DFT results

crystal; space group; case; functional; remark; E_b of interstitial O to the vacancy (no ZPE, E_b > 0 for attraction) [eV]; trapping energy of interstitial oxygen at the vacancy (positive if trapping is favourable, including r2SCAN zero-point energy) [eV]
MoN; Pnma; O trapped at a vacancy of N, O next to 6 Mo and 3 N; PBEsol on rescaled r2SCAN geometries; "not checked against measurements; the lowest interstitial has a host atom off its site, which may take a high barrier to reach; in the undisturbed crystal it would dissolve less, bind to vacancies much more strongly and perhaps move faster"; 4.17; 4.16